When the Ca2NiCuSn4 (110) surface (Amm2) (t_film = 7.8 Å) is calculated with BEEF-vdW, the vacuum work function is 4.03 eV.
We ran SG4 on the Pd2AuSn4 (110) surface (C2/m) (t_film = 3.7 Å) and found that its vacuum work function is 4.26 eV.
We ran rev-vdW-DF2 on the BaMg (101) surface (P4/mmm) (t_film = 12.1 Å) and found that its vacuum work function is 2.74 eV.
We ran DFT-HSE06 on the ZrNi2Si2 (100) surface (I4/mmm) (t_film = 11.2 Å) and found that its vacuum work function is 4.60 eV.
When the LiNi2Si (110) surface (Fm-3m) (t_film = 7.7 Å) is calculated with optB88-vdW, the vacuum work function is 3.98 eV.
When a (010) film of IrNiO4 (about 12 Å thick ({110} on the underlying tetragonal axes)) is calculated with DFT-r2SCAN (remark: doubtful), the vacuum work function is 6.87 eV.
When the (100) surface of SrScHfPt2 (I-4m2) (9.1 Å film) is calculated with DFT-r2SCAN, the vacuum work function is 3.42 eV.
When a (001) surface slab of CaPtH4 (~10 Å thick, indexed on the ordered crystal's axes, outermost H replaced by Br) is calculated with DFT (LDA), the vacuum work function is 3.74 eV.
We ran r2SCAN+SOC on the Y2ZrRh3 (10-10) surface (P-3m1) (t_film = 4.1 Å) (remark: doubtful) and found that its vacuum work function is 3.00 eV.
We ran DFT-r2SCAN on the ZrIr2Zn (110) surface (Fm-3m) (t_film = 4.4 Å) and found that its vacuum work function is 4.22 eV.
We ran DFT-PBEsol on the (110) surface of Ti2CrRh (P4/mmm) (4.2 Å film) and found that its vacuum work function is 4.13 eV.
When the (11-20) surface of HfAgZn (P-6m2) (11.3 Å film) is calculated with DFT-r2SCAN, the vacuum work function is 4.50 eV.
We ran DFT-r2SCAN on the HfTa4C5 (001) surface (I4/m) (t_film = 8.9 Å) and found that its vacuum work function is 3.42 eV.
When the YZr2Ga (110) surface (Cmcm) (t_film = 12.5 Å) is calculated with r2SCAN+SOC, the vacuum work function is 3.12 eV.
When the B2 BeCu (110) surface (t_film = 3.8 Å) is calculated with TM, the vacuum work function is 4.98 eV.
When the CoIn8 (10-10) surface (P-62m) (t_film = 13.5 Å) is calculated with DFT-PBEsol, the vacuum work function is 4.13 eV.